DFT results

Compound & Symmetry & Case & Functional & net spin magnetic moment per cell [μ_B] & Largest local spin magnetic moment μ_spin [μ_B] \\
\hline
CsCu3S2 & P-3m1 & neutral Cu-on-S antisite, 36-atom cell & r2SCAN+rVV10 & 1 & 0.146 \\
B-tantala & - & Ta-site Se, site fraction 1/12 & WC & 0.956 & 0.117 \\